Simulation summary

MACE-MPA-0 (machine-learned potential) predicts that HgZn4SeTe4 (space group Cm) (at 6 GPa) has a volume of 26.8 Å³ per atom.

DFT (PBEsol) predicts that Ag3MnSe4 (space group I-42m) (in the ferromagnetic phase) has a formation energy of -0.07 eV per atom.

PET-MAD-S 1.6 (machine-learned potential) predicts that ordered Sn0.25Si0.75C2 (space group P3m1) has a formation energy of 0.54 eV per atom.

SevenNet-l3i5 (machine-learned potential) gives LaPtSbO6 (space group P312) an elastic constant C44 of 50.71 GPa, a Poisson's ratio (Hill average) of 0.354, a longitudinal speed of sound in a polycrystal of 5.217 km/s, a transverse speed of sound in a polycrystal of 2.482 km/s and an elastic Debye temperature of 342.1 K.

PBE0 predicts that CuIn3S2Sb2 (space group P-4m2) (remark: doubtful: the run may have ended in a false, metastable or unconverged electronic or spin state) has a calculated band gap of 0.00 eV.

BLYP gives wolframite-type FeO4V a calculated band gap of 0.00 eV. In experiments on FeO4V (P-1), the optical gap is 2.1 eV.

SOGGA predicts that AlAuPd2 (space group P4/mmm) (remark: without LO-TO splitting) has a highest zone-center phonon of 334 cm⁻¹.

vdW-DF predicts that Pb2Se3 (space group R-3c) (+1% (0001) biaxial strain) has a density of states within about 0.2 eV of the Fermi level of 0.886 states/eV per atom.

DFT (PBEsol) gives Zr2Mo2CrC5 (space group R3m) (-1% uniaxial strain along [0001]) a volume of 10.7 Å³ per atom.

HSE06 hybrid DFT gives Lu2TaN3O (space group Immm) (remark: without LO-TO splitting) a highest zone-center phonon of 807 cm⁻¹.

PET-OMAD-S (machine-learned potential) gives AlAuNb6 (space group Pm-3) a longitudinal speed of sound in a polycrystal of 4.881 km/s, a transverse speed of sound in a polycrystal of 2.367 km/s and an elastic Debye temperature of 307.1 K.

DFT (PBEsol) gives CoPd2 (space group Pnma) a density of states within about 0.4 eV of the Fermi level of 1.169 states/eV per atom, a spin polarisation near the Fermi level of -61.78 % and a largest spin moment on one atom of 1.983 μB.

SCAN0 gives Na2CN2 (space group C2/m) (+2% biaxial strain in the (001) plane, other dimensions held) a calculated smallest direct gap of 5.170 eV.

SCAN+rVV10 predicts that ReW3S7Te (space group P3m1) has a magnetic moment of 0.05 μB per atom.

EAM (force field) predicts that Fe3PtNi4 (space group C2/m) has a volume of 11.3 Å³ per atom.

vdW-DF-cx gives Na3O4Sb (space group P-43n) a calculated band gap of 2.46 eV.

r2SCAN meta-GGA predicts that Al6As5Sb (space group P3m1) has a formation energy of -0.55 eV per atom.

r2SCAN meta-GGA predicts that PW (space group I41/amd) has a density of 11.97 g/cm³, a mean distance to the nearest neighbour of 2.466 Å, a lattice constant a of 3.183 Å, a lattice constant c of 23.53 Å and a mean distance from the P site to its 2 nearest neighbours of 2.466 Å. Measurements on PW (MnP-type, Pnma) find a density of 12.3 g/cm³.

HSE06 hybrid DFT gives AgNa2Se4V (space group I-42m) (constrained to the KNa2VSe4 lattice) a mean distance to the nearest neighbour of 2.585 Å and a mean distance from the Ag site to its 8 nearest neighbours of 3.585 Å.

MACE-MPA-0 (machine-learned potential) predicts that La5CoSn (space group P4/mmm) has a volume of 29.5 Å³ per atom.

SCAN+rVV10 predicts that AsBTi2 (space group Cmcm) has a density of states within about 0.2 eV of the Fermi level of 0.435 states/eV per atom.

DD-r2SCANH gives C10H2F2O2S2 (space group C2/c) a calculated smallest direct gap of 2.902 eV.

vdW-DF-C09 predicts that Co2NiPd (space group P21/m) has a magnetic moment of 1.10 μB per atom.

DFT (PBEsol) predicts that cubic Cl6K2Sn has a calculated band gap of 2.36 eV.